With MACE-MPA-0 (machine-learned potential), we obtain for Mg2PtCu3 [R-3m] a Voigt–Reuss–Hill shear modulus of 47.76 GPa, an E_VRH of 124.6 GPa, a stiffness matrix element C11 of 167.8 GPa, a stiffness matrix element C12 of 69.22 GPa, a stiffness matrix element C13 of 69.91 GPa and a stiffness matrix element C33 of 204.0 GPa.
Calculations on TiNiPt2Ga2 [Amm2] with PET-OMat-S (machine-learned potential) yield a Voigt–Reuss–Hill shear modulus of 43.71 GPa, an E_VRH of 120.3 GPa, a highest Gamma-point phonon wavenumber of the calculated cell of 243.4 cm^-1, a νH of 0.376, a polycrystalline longitudinal sound velocity of 4.264 km s⁻¹ and a speed of sound (shear waves, polycrystal) of 1.904 km s⁻¹.
Calculations on Sr2MgZnN [P4/mmm] with PET-MAD-S 1.6 (machine-learned potential) yield a Voigt–Reuss–Hill shear modulus of 29.91 GPa, an E_VRH of 73.58 GPa, a stiffness matrix element C11 of 84.63 GPa, a stiffness matrix element C12 of 13.84 GPa, a stiffness matrix element C13 of 26.44 GPa and a stiffness matrix element C33 of 113.8 GPa.
Calculations on Ca2Pd2In [Immm] with PET-OMAD-S (machine-learned potential) yield a Voigt–Reuss–Hill shear modulus of 27.23 GPa, an E_VRH of 71.87 GPa, a highest Gamma-point phonon wavenumber of the calculated cell of 199.4 cm^-1, a νH of 0.320, a polycrystalline longitudinal sound velocity of 4.117 km s⁻¹ and a speed of sound (shear waves, polycrystal) of 2.119 km s⁻¹.
With PET-OMat-S (machine-learned potential), we obtain for ordered VCuAl0.5In0.5 [P4mm] (superlattice period 1 + 1) a Voigt–Reuss–Hill shear modulus of 60.35 GPa, an E_VRH of 156.1 GPa, a highest Gamma-point phonon wavenumber of the calculated cell of 325.8 cm^-1, a νH of 0.294, a polycrystalline longitudinal sound velocity of 5.426 km s⁻¹ and a speed of sound (shear waves, polycrystal) of 2.933 km s⁻¹.
With MACE-MPA-0 (machine-learned potential), we obtain for NiCuSn4 [P4/mmm] a Voigt–Reuss–Hill shear modulus of 15.27 GPa, an E_VRH of 42.67 GPa, a stiffness matrix element C11 of 91.55 GPa, a stiffness matrix element C12 of 70.69 GPa, a stiffness matrix element C13 of 46.28 GPa and a stiffness matrix element C33 of 110.8 GPa.